| Compound | Space group | Case | Theory | Result |
|---|---|---|---|---|
| Pt7Al2Sn | #139 | Mössbauer signal from 119Sn nuclei | DFT-r2SCAN | Sn isomer shift relative to CaSnO3 or SnO2 1.29 mm/s; QS(Sn) 0.06 mm/s; Vzz at the Sn nucleus -0.67 ×10²¹ V/m²; quadrupole asymmetry parameter for tin 0.00 |
| Ba6SnN2 | #15 | Mössbauer signal from 119Sn nuclei | r²SCAN+rVV10 | Sn isomer shift relative to CaSnO3 or SnO2 1.99 mm/s; QS(Sn) -0.41 mm/s; Vzz at the Sn nucleus 4.93 ×10²¹ V/m²; quadrupole asymmetry parameter for tin 0.10 |
| YPd2Sn | P63/mmc | 119Sn Mössbauer spectrum | DFT-r2SCAN | Sn isomer shift relative to CaSnO3 or SnO2 1.63 mm/s; QS(Sn) -1.38 mm/s; Vzz at the Sn nucleus 16.6 ×10²¹ V/m²; quadrupole asymmetry parameter for tin 0.00 |
| Hf6ZnSn2 | #189 | Mössbauer signal from 119Sn nuclei | DFT-r2SCAN | Sn isomer shift relative to CaSnO3 or SnO2 1.63 mm/s; QS(Sn) -0.68 mm/s; Vzz at the Sn nucleus 8.20 ×10²¹ V/m²; quadrupole asymmetry parameter for tin 0.00 |
| Sc4SnO | #15 | Mössbauer signal from 119Sn nuclei | DFT-r2SCAN | Sn isomer shift relative to CaSnO3 or SnO2 1.88 mm/s; QS(Sn) -2.01 mm/s; Vzz at the Sn nucleus 24.0 ×10²¹ V/m²; quadrupole asymmetry parameter for tin 0.22 |
| YAgSn | #186 | Mössbauer signal from 119Sn nuclei | DFT-r2SCAN | Sn isomer shift relative to CaSnO3 or SnO2 1.69 mm/s; QS(Sn) -0.50 mm/s; Vzz at the Sn nucleus 6.01 ×10²¹ V/m²; quadrupole asymmetry parameter for tin 0.00 |
| La2Rh4Ga3Sn | #115 | Mössbauer signal from 119Sn nuclei | DFT-r2SCAN | Sn isomer shift relative to CaSnO3 or SnO2 1.71 mm/s; QS(Sn) 0.58 mm/s; Vzz at the Sn nucleus -7.00 ×10²¹ V/m²; quadrupole asymmetry parameter for tin 0.00 |
| Zr2Sn | #129 | Mössbauer signal from 119Sn nuclei | DFT-r2SCAN | Sn isomer shift relative to CaSnO3 or SnO2 1.66 mm/s; QS(Sn) 0.30 mm/s; Vzz at the Sn nucleus -3.63 ×10²¹ V/m²; quadrupole asymmetry parameter for tin 0.19 |
| Ba2Zn2SnSi | P-6m2 | 119Sn Mössbauer spectrum | DFT-r2SCAN | Sn isomer shift relative to CaSnO3 or SnO2 1.81 mm/s; QS(Sn) 0.33 mm/s; Vzz at the Sn nucleus -3.93 ×10²¹ V/m²; quadrupole asymmetry parameter for tin 0.00 |
| LaCuSnSe3 | P21/m | 119Sn Mössbauer spectrum | r²SCAN+rVV10 | Sn isomer shift relative to CaSnO3 or SnO2 3.86 mm/s; QS(Sn) 0.70 mm/s; Vzz at the Sn nucleus -8.47 ×10²¹ V/m²; quadrupole asymmetry parameter for tin 0.01 |
| Fe4SnP12 | #204 | Mössbauer signal from 119Sn nuclei | DFT-r2SCAN | Sn isomer shift relative to CaSnO3 or SnO2 3.48 mm/s; QS(Sn) 0.00 mm/s |
| WFeSn | F-43m | 119Sn Mössbauer spectrum | DFT-r2SCAN | Sn isomer shift relative to CaSnO3 or SnO2 1.34 mm/s; QS(Sn) 0.00 mm/s |
| Sn2NbCl8 | C2/m | 119Sn Mössbauer spectrum | r²SCAN+rVV10 | Sn isomer shift relative to CaSnO3 or SnO2 4.04 mm/s; QS(Sn) 0.69 mm/s; Vzz at the Sn nucleus -8.24 ×10²¹ V/m²; quadrupole asymmetry parameter for tin 0.32 |
| ScSnTaO6 | #102 | Mössbauer signal from 119Sn nuclei | DFT-r2SCAN | Sn isomer shift relative to CaSnO3 or SnO2 0.03 mm/s; QS(Sn) 0.34 mm/s; Vzz at the Sn nucleus -4.06 ×10²¹ V/m²; quadrupole asymmetry parameter for tin 0.27 |
| CaCo4Sn4Ge2 | #121 | Mössbauer signal from 119Sn nuclei | DFT-r2SCAN | Sn isomer shift relative to CaSnO3 or SnO2 1.96 mm/s; QS(Sn) 2.11 mm/s; Vzz at the Sn nucleus -25.3 ×10²¹ V/m²; quadrupole asymmetry parameter for tin 0.21 |
| SnPO3F | P21/c | 119Sn Mössbauer spectrum | r²SCAN+rVV10 | Sn isomer shift relative to CaSnO3 or SnO2 3.46 mm/s; QS(Sn) 2.00 mm/s; Vzz at the Sn nucleus -24.0 ×10²¹ V/m²; quadrupole asymmetry parameter for tin 0.21 |